According to r²SCAN, the Zn_Au defect in BaAu (Pnma, #62) (1-in-16 replacement) has a density of states within about 0.4 eV of the Fermi level of 0.662 states/eV per atom.

At the vdW-DF2 level, the Zn_Al defect in Ba3AlO5 (I4/mcm, #140) (1-in-8 replacement) shows a density of states within about 0.4 eV of the Fermi level of 0.984 states/eV per atom.

According to rMS-RPBEl, the Cl_O defect (2-fold site) in PdHgRh2O6 (Cmmm, #65) (1-in-18 replacement) (remark: doubtful: it includes the strain energy of another functional's geometry) has a substitution energy of 1.5 eV.

At the HSE06 level, a (001)-oriented Ti2NbCN2 surface (I4/mmm, #139) (film 12.8 angstroms in thickness) (remark: doubtful: it includes the strain energy of another functional's geometry) shows a surface energy of 1.4 J/m².